Crystal & Symmetry & Theory & Result & experiment \\
\hline
tetragonal Ba3ZrS5 & No. 140 & r²SCAN+rVV10 shifted to the HSE06 gap & refractive index at long wavelengths 2.33; electronic permittivity 5.43; refractive index at 589 nm 2.49; birefringence at long wavelengths 0.038; birefringence at 589 nm 0.055; onset of direct absorption at 1 per μm 2.87 eV & - \\
monoclinic Zr2Ta & No. 8 & r²SCAN & interband ε2 (0.5 eV) 134; interband ε2 (0.75 eV) 79; interband ε2 (1 eV) 59; interband ε2 (1.25 eV) 39; interband ε2 (1.5 eV) 24; interband ε2 (2 eV) 16 & - \\
monoclinic Sc4RhIr & No. 15 & r²SCAN & electrons per atom (filled shells, Sc 3d) 1.8; band centre from the Fermi level (filled shells, Sc 3d) -2.12 eV; electrons per atom (filled shells, Rh 4d) 8.4; band centre from the Fermi level (filled shells, Rh 4d) -3.10 eV; electrons per atom (filled shells, Ir 5d) 8.1; band centre from the Fermi level (filled shells, Ir 5d) -3.09 eV & - \\
trigonal CaLaZn2Ga2 & No. 164 & r²SCAN & unscreened plasma energy of free electrons 3.97 eV; least unscreened plasma energy over polarisations 3.58 eV; lowest plasmon 12.69 eV; plasmonic quality −ε1/ε2 at 633 nm 0.22; sunlight absorbed by an opaque piece 42 %; daylight through a 10 nm film 30 % & - \\
monoclinic KBN2H6 & No. 4 & r²SCAN+rVV10 shifted to the HSE06 gap & onset of direct absorption at 1 per μm 6.04 eV; theoretical onset above band gap 0.05 eV; onset of direct absorption at 10 per μm 6.51 eV; direct absorption at 589 nm 0.00 per μm; efficiency of an ideal solar cell 0.5 μm thick by direct absorption 0.0 % & - \\
Fe4Co4Ni5 & I4/m & r²SCAN & formation energy -0.07 eV/atom & - \\
orthorhombic Y5IrAu2 & No. 55 & r²SCAN & colour CIELAB (L*) 75; colour CIELAB (a*) 0.00; colour CIELAB (b*) 10; colour CIELAB (C*) 10 & - \\
monoclinic W2O2Te3Se4Cl8 & No. 9 & r²SCAN+U+rVV10 & bulk over shear modulus 1.77; longitudinal sound speed 2.82 km/s; transverse sound speed 1.60 km/s; mean sound speed 1.78 km/s; Debye temperature 179 K; minimum lattice thermal conductivity 0.38 W/(m K) & - \\
Ca2IrH5 & I4mm & r²SCAN & elastic constant (C11) 103 GPa; elastic constant (C12) 36.6 GPa; elastic constant (C13) 26.9 GPa; elastic constant (C33) 117 GPa; elastic constant (C44) 37.1 GPa; elastic constant (C66) 51.4 GPa & - \\
monoclinic Ca2Pt2Zn & No. 15 & r²SCAN & nearest neighbours (Pt–Zn) 2.55 Å; nearest neighbours (Ca–Pt) 2.99 Å & - \\
rhombohedral Sc3NbAl8 & No. 160 & r²SCAN & bulk modulus 108 GPa & - \\
monoclinic Sr2V3O9 & No. 14 & r²SCAN+U & electron mass (along c) 1.2 m_e; electron mass (along b) 17 m_e & - \\
Y2AgIn3 & Pmm2 & r²SCAN & nearest neighbours (Ag–In) 2.75 Å; nearest neighbours (In–In) 2.87 Å; nearest neighbours (Y–In) 3.25 Å; nearest neighbours (Y–Ag) 3.28 Å & - \\
LaScIr & P4/nmm & r²SCAN & permittivity at 633 nm (ε1) 0.71; permittivity at 633 nm (ε2) 15 & - \\
orthorhombic NbFeNi & No. 74 & r²SCAN & elastic constant (C44) 93.4 GPa; elastic constant (C55) 81.3 GPa; elastic constant (C66) 64.2 GPa & - \\
tetragonal ScTaPd14 & No. 123 & r²SCAN & electrons per atom (filled shells, Sc 3d) 1.7; band centre from the Fermi level (filled shells, Sc 3d) -2.80 eV; electrons per atom (filled shells, Ta 5d) 3.5; band centre from the Fermi level (filled shells, Ta 5d) -3.43 eV; electrons per atom (filled shells, Pd 4d) 9.3; band centre from the Fermi level (filled shells, Pd 4d) -2.72 eV & - \\
cubic V6AuSn & No. 200 & r²SCAN & volume 15.2 Å³/atom & - \\
orthorhombic FeNi4 & No. 71 & r²SCAN & shear modulus 98.6 GPa; Young's modulus 256 GPa; Poisson ratio 0.30; density 8.97 g/cm³; hydrostatic bulk modulus 212 GPa; universal anisotropy index 0.86 & Fe0.2Ni0.8 (alloy, fcc, Fm-3m): density 8.65 g/cm³ (298 K) \\
Y4In3Ga & Pmm2 & r²SCAN & net magnetic moment 0.11 μB/atom & - \\
Li4Ba2GeSi & Pmm2 & r²SCAN & formation energy -0.41 eV/atom & - \\
tetragonal PuNi2Si2 & No. 139 & r²SCAN & sizes of spin moments (with spin-orbit coupling, Pu) 4.55 μB & - \\
trigonal Rb3Ag2PbCl9 & No. 164 & HSE & theoretical band gap with spin-orbit coupling 0.00 eV & - \\
orthorhombic Sr3Pd3Ga2 & No. 62 & r²SCAN & mean Bader basin volume (Sr) 20.7 Å³; mean Bader basin volume (Pd) 30.4 Å³; mean Bader basin volume (Ga) 21.2 Å³ & - \\
tetragonal Y2Rh3PtGe4 & No. 115 & r²SCAN & plasma frequency 4.02 eV; rms Fermi velocity 5.48 ×10⁵ m/s; resistivity times mean free path 17.3 ×10⁻¹⁶ Ω m²; lowest plasma frequency 2.36 eV; highest plasma frequency 4.63 eV; resistivity times mean free path along best axis 12.9 ×10⁻¹⁶ Ω m² & - \\